With HSE, we obtain for Zn on In's site with added H near the interface of amorphous Al2O3 on bixbyite In2O3(001) (3.9 Å into the bixbyite In2O3 from interface 1) (remark: one site in one model; this method missed its lab check) a +2/0 thermodynamic transition level with respect to the VBM of bixbyite In2O3 of 0.52 eV.